Simulation summary

We ran r2SCAN ΔSCF on r2SCAN+rVV10 geometries on a surface Al atom (bonded to 3 N; 1.9 Å below the adsorbate-free surface's top heavy atom) beside intact adsorbed ZnEt2 on AlN(0001) with a 3:4 ratio of adsorbed F to top-layer Al (surface concentration Γ = 1.00 nm⁻²) (remark: its lab check passed, but had no case like this; the slab has an unscreened polarization field; at best metastable, as a reacted form is lower; a bond of the surface opens) and found that its final-state (screening) part of the Al 2p3/2 shift (relative to the substrate's own line) is 0.12 eV.